compound & case & theory & remark & result \\
\hline
Si vacancy with added 4 H near the interface of SiO2 on the polar faces of 4H-SiC & 3.2 Å deep in 4H-SiC, interface 1, Si-face (0001) 4H-SiC/SiO$_{2}$ & HISS & one site in one model; not checked against measurements & binding energy (positive if bound) relative to 4 free H atoms (Fermi level at the CBM of 4H-SiC) 13.05 eV \\
cyclo-CH$_{2}$CHCHCHCHCH_ads at the Ru(10$\bar{1}$5) surface & - & r²SCAN+rVV10//rev-vdW-DF2 & the same calculation in rev-vdW-DF2 missed its lab check & formation energy (against CH4(g) and H2(g)) 4.22 eV \\
the gas-phase reaction Mo(O)Et4 → Mo(O)HEt3 + C2H4 & - & transition-state theory on ωB97M-V & not checked against measurements & log10 of the high-pressure rate constant in s⁻¹ (200 °C) 1.9; log10 of the high-pressure rate constant in s⁻¹ (300 °C) 3.8; log10 of the high-pressure rate constant in s⁻¹ (400 °C) 5.1 \\
the gas-phase dissociation WO2(OH)⁻ → WO2⁻ + OH & - & ωB97M-V//ωB97X-D3(BJ) & not checked against measurements & dissociation energy at 0 K 5.35 eV \\